First-principles data

oxygen vacancy with incorporated nitrogen near the interface between amorphous HfO2 and the amorphous In2O3 beneath it (1.0 Å into the amorphous HfO2 from interface 1) was studied in HSE06 (remark: one site in one model; one charge is only metastable; includes a wider rearrangement of the stack; this method missed its lab check), where its transition level above valence band of amorphous In2O3 (+2/+1) equals 2.36 eV.